rev-vdW-DF2 gives CH3F on the (110) surface of molybdenum a change in zero-point energy upon adsorption of 0.03 eV, a net QTAIM charge on the adsorbate of -0.06 e, a change in work function due to adsorption of one adsorbate per 1.12 nm² of -0.65 eV and a top harmonic vibrational frequency of the adsorbed species of 3069 cm^-1.